Crystal & Symmetry & Functional & Modulus of the Cr atomic spin moment with SO coupling [Bohr magnetons] \\
\hline
TlHgCrF6 & P312 & r2SCAN+U & 2.41 \\